Calculated properties

PdYBC, thin (100)-oriented layer, ca. 9 Å thick, in the ordered crystal's own setting, outermost Pd sites occupied by Rh / HSE06 / electron work function: 3.79 eV
PtV3Zr2 (P6_3/mmc) / r2SCAN / unit-cell edge length a: 5.122 Å / unit-cell parameter c: 8.762 Å / calculated density: 8.847 g/cm³ / average nearest-neighbor distance ⟨d_NN⟩: 2.679 Å / shortest nearest-neighbor distance: 2.464 Å